Calculated properties

Cu (space group Fm-3m), Re_Cu at the (111) intrinsic stacking fault
functional: r2SCAN
Bader charge of Re at the site nearest the fault plane: 0.02 e
nearest-neighbor distance of Re on the site nearest the fault plane: 2.555 angstrom
Bader charge of Re far from the fault: 0.01 e
distance between Re and its closest neighboring atom, far from the fault: 2.558 angstrom
relaxation volume far from the fault: 4.4 Å^3

Re/1H-WS2 monolayer with one upper-face S monovacancy (one Re atom, no substrate), where it lands from below
functional: r2SCAN+rVV10
QB(Re): 0.48 e
Hirshfeld-partitioned spin magnetization on Re: 0.43 μB
spin moment of the whole cell (N↑ − N↓): 1 μB
nearest-neighbor Re–S distance: 2.25 angstrom
nearest-neighbor Re–W distance: 2.29 angstrom

Mo (space group Im-3m), rhenium on a molybdenum site at a coherent twin boundary (CTB) on (112)
functional: r2SCAN
Bader charge of Re at the site nearest the fault plane: -0.79 e
nearest-neighbor distance of Re on the site nearest the fault plane: 2.718 angstrom
Bader charge of Re far from the fault: -0.83 e
distance between Re and its closest neighboring atom, far from the fault: 2.723 angstrom
relaxation volume far from the fault: -0.9 Å^3

Re_i in amorphous Ru50Ta50, relaxed from the largest voids, mean over sites
functional: r2SCAN
remark: a learned potential made the glass
Re Bader charge in the transition state for the lowest-barrier migration hop: -0.57 e
Bader atomic volume of Re at the saddle point of the lowest-barrier jump: 18.6 Å^3
m_Re at the transition state (TS) of the lowest-barrier hop: 0.0 μB
minimum Re–neighbour separation at the saddle point of the most facile hop: 2.45 angstrom

one Re atom on suspended single-layer 1H-MoS2 with a vacancy cluster of one Mo plus three nearest-neighbour S atoms, cut from the top face, where it lands from above
functional: r2SCAN+rVV10
QB(Re): 0.45 e
Hirshfeld-partitioned spin magnetization on Re: 0.68 μB
spin moment of the whole cell (N↑ − N↓): 1 μB
nearest-neighbor Re–S distance: 2.30 angstrom
nearest-neighbor Re–Mo distance: 2.92 angstrom

Re (single atom) / free-standing pristine 1L 1H-WSe2, where it lands
functional: r2SCAN+rVV10
QB(Re): 0.35 e
Hirshfeld-partitioned spin magnetization on Re: 2.10 μB
spin moment of the whole cell (N↑ − N↓): 3 μB
nearest-neighbor Re–Se distance: 2.32 angstrom
nearest-neighbor Re–W distance: 2.57 angstrom

Re_i in amorphous Ta36Si14N50, relaxed from the largest voids, mean over sites
functional: r2SCAN
remark: a learned potential made the glass
Re Bader charge in the transition state for the lowest-barrier migration hop: 0.43 e
Bader atomic volume of Re at the saddle point of the lowest-barrier jump: 17.7 Å^3
m_Re at the transition state (TS) of the lowest-barrier hop: 0.3 μB
minimum Re–neighbour separation at the saddle point of the most facile hop: 2.03 angstrom

Ir (space group Fm-3m), Re_Ir at the (111) intrinsic stacking fault
functional: r2SCAN
Bader charge of Re at the site nearest the fault plane: 0.82 e
nearest-neighbor distance of Re on the site nearest the fault plane: 2.697 angstrom
Bader charge of Re far from the fault: 0.83 e
distance between Re and its closest neighboring atom, far from the fault: 2.697 angstrom
relaxation volume far from the fault: 0.3 Å^3

Rh (space group Fm-3m), Re_Rh at the (111) intrinsic stacking fault
functional: r2SCAN
Bader charge of Re at the site nearest the fault plane: 0.64 e
nearest-neighbor distance of Re on the site nearest the fault plane: 2.655 angstrom
Bader charge of Re far from the fault: 0.65 e
distance between Re and its closest neighboring atom, far from the fault: 2.663 angstrom
relaxation volume far from the fault: 0.7 Å^3

Nb (space group Im-3m), Re substituting for Nb at the unstable stacking fault for 1/2[1-11] slip on (110)
functional: r2SCAN
Bader charge of Re at the site nearest the fault plane: -1.55 e
nearest-neighbor distance of Re on the site nearest the fault plane: 2.694 angstrom
Bader charge of Re far from the fault: -1.58 e
distance between Re and its closest neighboring atom, far from the fault: 2.794 angstrom
relaxation volume far from the fault: -4.3 Å^3